Calculated properties

At the DFT (r2SCAN) level, S interstitial migration in Cu [Fm3̄m] (at the energy maximum along the 3D migration pathway, S 6-fold coordinated by Cu, host Cu pushed off regular sites) shows a lower S vibrational frequency ħω normal to the jump path in a rigid host lattice of 28 meV and a higher S vibrational frequency ħω normal to the jump path in a rigid host lattice of 64 meV.